DFT results

| Formula | Space group | Case | Functional | Formation energy of ionised Ge at the conduction-band bottom [eV] |
|---|---|---|---|---|
| ZnGaSnSb3 | No. 44 | Ge_{Ga} defect | derived from HSE06, and from a hydrogen-like model (on r2SCAN+rVV10's band mass), and from the study of a defect (r2SCAN+rVV10, against HSE06's band edges) | 0.65 |